Computed values

[PET-OMat-S (machine-learned potential)] Lu₃RuGa₂Zn₃ (space group P6̄2m, hexagonal): lowest optical phonon at the zone centre (negative if imaginary) = 73.50 cm⁻¹
[SevenNet-0 (machine-learned potential)] Ti2RuAl2 (space group R3m): lowest optical phonon at the zone centre (negative if imaginary) = 54.93 cm⁻¹